r2SCAN run on FePtO4 in Imm2 finished: formation energy per atom = -1.00 eV/atom
HSE06 run on AuInGeSe4 in I-4 finished: V/N = 26.4 Å³ per atom
LDA+SOC run on U2Hf in P6/mmm finished: θD from the mean sound velocity = 292.1 K
r2SCAN run on In2GaAlO6 in Cm, (010) biaxial strain, ε∥ = +1%, ε⊥ = 0 finished: energy relative to the unstrained structure = 2.069 meV per atom, mean in-plane normal stress in the tension-positive convention = 3.268 GPa
optPBE-vdW run on Hf4ZrSe10, sheet, +0.75% biaxial strain in its plane (remark: doubtful) finished: electron effective mass m* = 0.39 m₀
PBEsol run on Nb5Ag2 in I4/mmm, +1.2% biaxial strain in the (110) plane finished: electronic density of states near the Fermi level (within about 0.2 eV) = 0.879 states/eV per atom, energy relative to the unstrained structure = 3.021 meV per atom, mean in-plane normal stress in the tension-positive convention = 2.595 GPa
PBEsol run on Rh5PtNi4 in P3m1 finished: electronic density of states near the Fermi level (within about 0.2 eV) = 1.827 states/eV per atom, spin polarization ratio near the Fermi energy = -19.59 %, maximum local spin moment = 0.803 μ_B
rev-vdW-DF2 run on MoNbS4 in P-6m2 finished: reflectivity R(λ = 589 nm) = 36.86 %, 589 nm refractive index = 3.998, 589 nm extinction coefficient = 0.591, 193 nm refractive index = 1.538, 193 nm extinction coefficient = 2.267